Simulation summary

disordered RuO2 layer on Ru(0001), with 3.8 OH per nm² (a model of ruthenium's native oxide), reaction HfCl4 → HfCl3* + Cl* at a full inhibitor layer of acetic acid (bound by AcOH + OH* → C2H3O2* + H2O; 3.8 per nm²), less one molecule per cell,, 1.57 nm² cell, gas at 10 Pa / transition-state theory on optB88-vdW//r2SCAN+rVV10 (remark: not checked against measurements; its electronic state is in doubt; one patch of a glass that a learned potential made; the product can fall back, so it assumes a further step that takes 1 s; the reference layer relaxed to a lower form; with estimated vibrations) / log10 of the net rate per site in s⁻¹, ignoring competing reactions (150 °C) -4.8 / log10 of the net rate per site in s⁻¹, ignoring competing reactions (250 °C) -3.9 / log10 of the net rate per site in s⁻¹, ignoring competing reactions (350 °C) -4.8
dissociation of NbOF₃ into NbOF₂ and F in the gas phase / ωB97M-V//ωB97X-D3(BJ) (remark: not checked against measurements) / bond dissociation energy at 0 K 6.18 eV
amorphous SiO2 with 4.1 Si-CH3 per nm², etch step (*O)2Si(CH3)2 + HF(g) + H2O(g) → (*O)SiF(CH3)2 + *OH + H2O(g) (HF breaking the Si-O back bond, with H2O as the proton's relay), at the Si that starts bonded to O at 1.64, O at 1.65, C at 1.84 and C at 1.85 Å, whose 1.65 Å bond breaks, 1.45 nm² cell / RPBE//r2SCAN+rVV10 (remark: not checked against measurements; one patch of a glass that a learned potential made; one site of one small amorphous model) / reaction energy (from the separated reactants to the separated products, at the best site found) -1.58 eV
gaseous RhCp(C2Me2)(CO), name: (2-butyne)(carbonyl)(cyclopentadienyl)rhodium / r2SCAN-D4//ωB97X-D3(BJ) (remark: not checked against measurements) / vertical ionization energy 7.15 eV / adiabatic ionization energy 6.78 eV / adiabatic electron affinity (the anion is rearranged) 0.36 eV / anion vertical detachment energy (the anion is rearranged) 2.24 eV
fluorinated α-phase Al₂O₃(0001) with 15.3 F per square nanometre, reaction Al* + 3 F* + 3 SiBr4(g) → Al vacancy + AlBr3(g) + 3 SiFBr3(g) at a top Al atom (originally bonded to 3 O and 3 F), periodic surface cell, 1.37 nm² in area / RPBE//r2SCAN+rVV10 (remark: r2SCAN+rVV10 missed its lab check on which materials etch) / overall reaction energy per atom removed 1.67 eV
the reaction RhF6* + AlI3* → RhF5* + AlFI3* on Al/Rh-terminated RhAl(110) / optB88-vdW//rev-vdW-DF2 (remark: this method puts whole depositions too far uphill; an adsorbate has partly split) / reaction energy (each species adsorbed separately) -4.52 eV
WF₄ + H⁺ + 2e⁻ channel in the electron ionization of gas-phase WHF₄ / PBE0-D3(BJ)//ωB97X-D3(BJ) (remark: not checked against measurements) / thermochemical threshold energy at 0 K 16.00 eV
Ru(0001) with one hcp-bound O atom per four top-layer Ru atoms (2×2 periodicity), C atom (in C8H10O2Ru; bonded to 3 H and C; one of 2 alike) of the adsorbed product of the step Ru(dmbd)(CO)3 → Ru(dmbd)(CO)2* + CO* (dmbd = 2,3-dimethylbutadiene), at a coverage of 0.99/nm² / PBEsol ΔSCF on r2SCAN+rVV10 geometries (remark: its lab check passed, but had no case like this; the product may have lower forms) / core-level C 1s binding energy (from the Fermi level, calibrated to one measured line) 284.41 eV
NHNH(a) → NHN(a) + H(a) on the Ir(211) facet / rev-vdW-DF2 (remark: not checked against measurements) / reaction energy (each species adsorbed separately) -0.10 eV
Si(100)-(2×1), with one Cl on each dimer atom, etch step (*Si)2GeCl2 + Cl2(g) → (*Si)GeCl3 + *SiCl (Cl2 breaking the Ge-Si back bond; once the site has reacted with 1 Cl2; Ge in place of the reacting Si atom), 1.18 nm² cell / transition-state theory on RPBE//r2SCAN+rVV10 (remark: r2SCAN+rVV10 missed its lab check on barriers; a lower path may exist; includes the strain of a crowded layer) / log10 of the rate of crossing the barrier in s⁻¹ (from the gas at 1 Torr, per free site, 25 °C) -20.3 / log10 of the rate of crossing the barrier in s⁻¹ (from the gas at 1 Torr, per free site, 250 °C) -10.7 / log10 of the rate of crossing the barrier in s⁻¹ (from the gas at 1 Torr, per free site, 600 °C) -5.4
amorphous SiCN:H with a hydrogen content of 39 at.% (simulation cell Si₃₆N₂₂C₂₈H₅₄), one Kr atom, in the limiting constriction of one cell, whose centre lies 2 Å from the nearest atom of the undistorted network, shortest contact 2.26 Å for Kr···H / PBE0-D3(BJ) on r2SCAN+rVV10 geometries (remark: not checked against measurements; the glass is a bond-switching model) / barrier to permeation (highest point of the easiest path through the glass, relative to the free gas) 0.78 eV / barrier to diffusion (highest point of the easiest path through the glass, relative to the lowest site) 0.84 eV
Zn(C₂H₅)(acac)/Co(0001) adsorption system, acac: acetylacetonate / detailed balance with unit sticking on optB88-vdW//rev-vdW-DF2 (remark: the same calculation in rev-vdW-DF2 missed its lab check on binding energies; a bond is so stretched that an adsorbate may be little more than its pieces; some starts fell apart, so it may be short-lived) / log10 of the desorption rate constant in s⁻¹ (200 °C) 1.0 / log10 of the desorption rate constant in s⁻¹ (300 °C) 4.1 / log10 of the desorption rate constant in s⁻¹ (400 °C) 6.3
F⁻-induced Ge–Si bond scission in the SiGe model cluster Ge(SiH₃)(OH)₂-SiH₃ in water, 1 M etchant, +6 explicit H2O, direct reaction, no adduct formed / ωB97M-V/SMD//B3LYP-D4 (remark: this method missed its lab check; ωB97M-V's barriers for Ge and SiGe are far above those from measured etch rates) / Gibbs energy barrier at 25 °C (largest rise from the reactants or any minimum reached first) 119.8 kJ/mol / log10 of the Eyring rate per bond in s⁻¹ (25 °C, 1 mol/L of etchant) -8.2 / log10 of the second-order Eyring rate constant per bond in L mol⁻¹ s⁻¹ (25 °C, dilute limit) -8.2
breaking of the Si-N bond by OH⁻(aq) in SiN_x modeled as the cluster Si(NH₂)₃-NH₂, 3 added explicit waters, c(etchant) = 1 mol/L, along the associative path / ωB97M-V/SMD//B3LYP-D4 (remark: this method missed its lab check; in ωB97M-V/SMD it lies below a neighboring minimum, so is no barrier from that side) / Gibbs energy of the third transition state relative to the separated reactants (Si-N breaks and H transfer, 25 °C) 29.3 kJ/mol
the reaction Ti(CH3)2Cp2* → Ti(CH2)(CH3)Cp2* + H* on Al-terminated Al3Ti(110) / rev-vdW-DF2 (remark: it probably has a faster way to split) / C-H distance in the transition state (breaking bond) 1.49 Å / magnitude of the transition state's imaginary frequency (rigid slab) 1231 cm-1 / net Bader charge on the adsorbate in the transition state -0.94 e / zero-point correction to the forward barrier -0.17 eV
gaseous GeH(vinyl)⁺, doublet, rearranged, cation of: hydrido(vinyl)germanium / ωB97X-D3(BJ) / zero-point energy 1.428 eV / lowest harmonic wavenumber 282 cm-1 / highest harmonic wavenumber 3241 cm-1
polar orthorhombic (Pca21) HfO₂ with In on 12.5% of the cation sites and Nb on 12.5% of the cation sites, cell and ions relaxed to zero stress, single Hf₂₄In₄Nb₄O₆₄ SQS cell, single-domain state, 1 along the long axis, 3 along P measured from the fluorite phase / r²SCAN (remark: not checked against measurements) / elastic constant C11 300 GPa / elastic constant C22 386 GPa / elastic constant C33 381 GPa / elastic constant C23 125 GPa / elastic constant C13 81 GPa / elastic constant C12 116 GPa
adlayer of dmap on Al-terminated θ-CuAl2(001), 1.83 nm² cell, dmap: 1-dimethylamino-2-propoxide / rev-vdW-DF2 (remark: not checked against measurements) / mean formation energy per adsorbate (0.5 per nm², against CH4(g), H2O(g), NH3(g) and H2(g)) 2.08 eV / mean formation energy per adsorbate (1.1 per nm², against CH4(g), H2O(g), NH3(g) and H2(g)) 2.15 eV / mean formation energy per adsorbate (1.6 per nm², against CH4(g), H2O(g), NH3(g) and H2(g)) 2.30 eV / mean formation energy per adsorbate (2.2 per nm², against CH4(g), H2O(g), NH3(g) and H2(g)) 2.44 eV / mean formation energy per adsorbate (2.7 per nm², against CH4(g), H2O(g), NH3(g) and H2(g)) 2.59 eV / mean formation energy per adsorbate (3.8 per nm², against CH4(g), H2O(g), NH3(g) and H2(g)) 2.98 eV
the gas-phase dissociation MoO2Cl2(NMe3) → MoOCl2(NMe3) + O / r2SCAN-D4//ωB97X-D3(BJ) (remark: not checked against measurements; a ground state's spin is unsure) / bond dissociation energy at 0 K 5.94 eV
hydroxyl-covered monoclinic HfO₂(1̄11) with OH densities of 2.3 nm⁻² (terminal) and 2.3 nm⁻² (bridging), C atom (bonded to 3 H and Si; one of 6 alike) of intact adsorbed SiMe3(NHSiMe3), at a coverage of 0.76/nm² / HSE06 ΔSCF on r2SCAN+rVV10 geometries (remark: not checked against measurements) / core-level C 1s binding-energy shift (relative to C bonded to 3 H and Si in gaseous SiMe3(NHSiMe3)) -0.20 eV
O vacancy with added F near the amorphous HfO₂/amorphous InGaZn₄O₇ interface, within non-crystalline HfO₂, 0.2 Å from interface no. 1 / HSE06 (remark: one site in one model; includes a wider rearrangement of the stack; not checked against measurements) / binding energy (positive if bound) relative to a free F atom (charge +1 before and after) 6.04 eV
low-density a-InGaZnO₄ (ρ = 5.53 g/cm³), O atom (bonded to 2 Ga and 1 Zn at 1.89 to 1.97 Å), non-defective cell, melt-quench realization 7 / HSE06 on r2SCAN geometries (remark: such values missed their lab check; a learned potential made the glass) / quadrupole coupling C_Q of ¹⁷O 5.25 MHz
1,3-dimethylimidazol-2-ylidene adsorbed on hydroxylated monoclinic ZrO2(-111), with 4.5 bridging OH per nm², molecularly adsorbed at 0.75 per nm² / HSE06-D3//r2SCAN+rVV10 (remark: not checked against measurements; a bond of the surface opens) / adsorption energy (negative if bound) -1.71 eV
In-Ga-Zn oxide (amorphous, 1:3:2 metal atomic ratio), O atom (neighbours Ga at 1.85 Å (which has 4 O), Ga at 1.88 Å (4 O), In at 2.12 Å (5 O); 3.12 Å from the defect) at an O vacancy (charge +2; the missing O was bonded to 1 In and 2 Ga; nearest metals Ga at 2.2 Å, In at 2.6 Å, Ga at 3.0 Å, Zn at 3.4 Å and In at 3.5 Å), 1 eV line broadening, absolute energy scale set by the measured peak of ZnO / LAK with a full core hole on r2SCAN geometries (remark: not checked against measurements; a learned potential made the glass; includes a lasting rearrangement of the glass) / peak cross-section of the O K-edge absorption (1st of 4 peaks) 0.98 Mb / peak cross-section of the O K-edge absorption (2nd of 4 peaks) 0.90 Mb / peak cross-section of the O K-edge absorption (3rd of 4 peaks) 0.86 Mb / peak cross-section of the O K-edge absorption (4th of 4 peaks) 0.44 Mb